First-principles data

U3O8 [Cmmm, no. 65], Cmmm symmetry prior to relaxation by DFT-r2SCAN -> E_f -3.43 eV/atom [measured: U3O8 (orthorhombic, Amm2): formation enthalpy = -3574.8 kJ/mol, or -3.3682 eV/atom (298 K)]
SnSrNa2Se4 [I-42m, no. 121] by DFT-r2SCAN -> E_f -1.27 eV/atom
SnIn2S5 [P1, no. 1] by DFT-PBEsol -> E_f -0.41 eV/atom
FeIrCaP2 [I-4m2, no. 119] by TM -> E_f -0.81 eV/atom